compound	case	theory	remark	result
hydroxylated α-Al₂O₃(0001) surface with 15.3 bridging OH groups per nm²	surface Al atom (bonded to 5 O; 1.4 Å below the adsorbate-free surface's top heavy atom) beside intact adsorbed WF6, adsorption density 0.73 nm⁻²	r2SCAN ΔSCF on r2SCAN+rVV10 geometries	its lab check passed, but had no case like this; its calibration, in a metal, may not carry over; a bond of the surface opens	binding energy Eb of the aluminum 2p3/2 level with respect to the vacuum level of the surface without adsorbates (calibrated to one measured line) 78.01 eV
dehydrated amorphous SiO₂ surface exposing strained silicon atoms and bearing 1.4 free OH groups per square nanometer	Al atom (in C5H13AlO; bonded to 2 C and O, and to O of the surface) of reacted AlMe2(OiPr) (inserted into a surface Si-O bond), adsorption density 0.69 nm⁻²	r2SCAN ΔSCF on r2SCAN+rVV10 geometries	its lab check passed, but had no case like this; one small patch, and a learned potential made the glass; the surface is metastable, as it has a lower form; its calibration, in a metal, may not carry over; other products may be lower	binding energy Eb of the aluminum 2p3/2 level with respect to the vacuum level of the surface without adsorbates (calibrated to one measured line) 79.06 eV
clean RuAl(110) surface	surface Al atom (bonded to 6 Ru and 3 Al, and to 2 C and Co of the adsorbate; 0.2 Å below the adsorbate-free surface's top heavy atom) beside intact adsorbed dicobalt hexacarbonyl tert-butylacetylene, adsorption density 1.00 nm⁻²	RPBE ΔSCF on r2SCAN+rVV10 geometries	its lab check passed, but had no case like this; its calibration, in a metal, may not carry over; at best metastable, as a reacted form is lower	Al 2p3/2 BE (vs. EF, one-point calibration to experiment) 72.37 eV
bare AlN(10-10)	surface Al atom (bonded to 3 N, and to O of the adsorbate; 0.1 Å above the adsorbate-free surface's top heavy atom) beside reacted MoO2Cl2 (split into ClMoO2 (on Al and N) and Cl (on Al)), coverage 1.08 per nm²	PBEsol ΔSCF on r2SCAN+rVV10 geometries	its lab check passed, but had no case like this; its calibration, in a metal, may not carry over; other products may be lower	binding energy Eb of the aluminum 2p3/2 level with respect to the vacuum level of the surface without adsorbates (calibrated to one measured line) 78.25 eV